Computed values

Within r2SCAN, amorphous arsenic-tellurium-selenium (50 at.% As, 13 at.% Te and 37 at.% Se) (remark: a learned potential made the glass) is found to have a low-frequency dielectric constant of 13.930. a-Sn25.8In9.1O65.2 was studied in r2SCAN (remark: a learned potential made the glass), where its low-frequency dielectric constant equals 16.010. Within r2SCAN, a-Si34.1Y8O13.3N44.6 (remark: a learned potential made the glass) is found to have a low-frequency dielectric constant of 11.346. Within r2SCAN, amorphous As36Ge11Se53 (remark: a learned potential made the glass) is found to have a low-frequency dielectric constant of 10.871. Within r2SCAN, amorphous Si61N39 at 2.618 g/cm³ (remark: a learned potential made the glass) is found to have a low-frequency dielectric constant of 12.929. Within r2SCAN, amorphous Hf43Si26Al25Zr6 oxide (remark: a learned potential made the glass) is found to have a low-frequency dielectric constant of 11.509. amorphous Sb31Ge11S33Se25 was studied in r2SCAN (remark: a learned potential made the glass), where its low-frequency dielectric constant equals 19.844. amorphous Al89Nb11 oxide was studied in r2SCAN (remark: a learned potential made the glass), where its low-frequency dielectric constant equals 10.177. Within r2SCAN, amorphous In71Sn18Mg6Ga5 oxide (remark: a learned potential made the glass) is found to have a low-frequency dielectric constant of 16.623. Within r2SCAN, a-Si26.7Y8O65.3 (remark: a learned potential made the glass) is found to have a low-frequency dielectric constant of 6.415. a-Al16.3Si10.4Ca9.6B3.6O60.2 was studied in r2SCAN (remark: a learned potential made the glass), where its low-frequency dielectric constant equals 7.638. a-Sn16.2Ga10.7In9.9O63.2 was studied in r2SCAN (remark: a learned potential made the glass), where its low-frequency dielectric constant equals 14.577. Within r2SCAN, a-Sn24.2Mg5W4.4O66.4 (remark: a learned potential made the glass) is found to have a low-frequency dielectric constant of 15.044. Within r2SCAN, a-Hf16.4La13.9Zr5.3O64.3 (remark: a learned potential made the glass) is found to have a low-frequency dielectric constant of 22.993. Within r2SCAN, a-Al22.9B9.7Ti6.2O61.2 (remark: a learned potential made the glass) is found to have a low-frequency dielectric constant of 9.007. Within r2SCAN, amorphous Si67La23Al10 oxynitride with 29% N (remark: a learned potential made the glass) is found to have a low-frequency dielectric constant of 10.620.